First-principles data

the reaction CHCHCCH* → CHCHCC* + H* on Ru(10-15) by rev-vdW-DF2 (remark: not checked against measurements) -> ΔE_r (each adsorbed species calculated separately) -0.25 eV
decomposition of chemisorbed or physisorbed AlCl4 to surface-bound AlCl3 and Cl on Al/Ni-terminated NiAl(110) by optB88-vdW//rev-vdW-DF2 (remark: this method puts whole depositions too far uphill) -> ΔE_r (each adsorbed species calculated separately) -0.30 eV
TiN(111) terminated by a full O overlayer where the next N plane would sit, with one H per three O, reaction O-H* + WF6 → O-WF5* + HF, slab cell with a surface area of 0.93 nm² by rev-vdW-DF2//r2SCAN+rVV10 (remark: not checked against measurements) -> ΔE, separated reactants → adsorbed products -0.23 eV, net reaction energy with reactants and products at infinite separation 0.01 eV, energy of desorption of the volatile product 0.24 eV
on Rh(111), the step BH2OC(CH3)(CHC(CH3)(O))(a) → acac(a) + BH2(a), acac: acetylacetonate by optB88-vdW//rev-vdW-DF2 (remark: not checked against measurements) -> ΔE_r (each adsorbed species calculated separately) 0.04 eV
breakdown of CHC already adsorbed on Al/Sc-terminated Al3Sc(111) into CH* and adsorbed C by optB88-vdW//rev-vdW-DF2 (remark: not checked against measurements; an adsorbed atom has sunk below the surface) -> ΔE_r (each adsorbed species calculated separately) -0.41 eV
Al(CH3CH(CH2)CH3)2Br* → Al(CH3CH(CH2)CH3)Br* + CH3CH(CH2)CH3* on the Al-terminated Al3Ti(110) surface by rev-vdW-DF2 (remark: this method puts whole depositions too far uphill) -> ΔE_r (each adsorbed species calculated separately) -0.28 eV
elementary step SiH2N(CH3)2* + * → SiHN(CH3)2* + H* on Mo(110) by optB88-vdW//rev-vdW-DF2 (remark: not checked against measurements) -> ΔE_r (each adsorbed species calculated separately) -0.26 eV
surface reaction CHCHCHCCHO(ads) + O(ads) → CCHCHCCHO(ads) + OH(ads) on Ir(111) by r2SCAN+rVV10//rev-vdW-DF2 (remark: not checked against measurements) -> ΔE_r (each adsorbed species calculated separately) 0.21 eV
dissociation of adsorbed CH2NH into adsorbed CHNH and an adsorbed H atom on Si-terminated MnP-type RhSi(011) (axes b < a < c) by optB88-vdW//rev-vdW-DF2 (remark: not checked against measurements) -> ΔE_r (each adsorbed species calculated separately) 0.07 eV
decomposition of adsorbed CHCHCHCHC to adsorbed CHCHCHC and adsorbed CH on Al/Rh-terminated RhAl(110) by optB88-vdW//rev-vdW-DF2 (remark: not checked against measurements) -> ΔE_r (each adsorbed species calculated separately) 0.64 eV
α-cristobalite SiO2(101) surface with 4.9 single silanol groups/nm², reaction O-AlEt2* + NH2 → O-AlEt(CH2CH2)* + NH3 (hydrogen abstraction by a radical; following O-H* + AlEt3 → O-AlEt2* + C2H6; the grafted Al is bonded to one O and one OH of the surface), lateral cell size 1.63 nm² by RPBE//r2SCAN+rVV10 (remark: not checked against measurements) -> reaction energy after byproduct desorption, relative to the separated reactants -0.54 eV, energy of the adsorbed products relative to the separated reactants, prior to desorption -1.01 eV, ΔE_des (gaseous product) 0.46 eV
tungsten (110) surface with an ordered (2×1) oxygen adlayer in three-fold hollows at half-monolayer coverage, reaction Hf(NMe2)4 → C8H23HfN4* + H* (by C-H scission, on the surface's metal atoms; Hf(NMe2)4 = tetrakis(dimethylamido)hafnium), slab cell with a surface area of 1.13 nm² by r2SCAN+rVV10 (remark: not checked against measurements) -> ΔE, separated reactants → adsorbed products -2.67 eV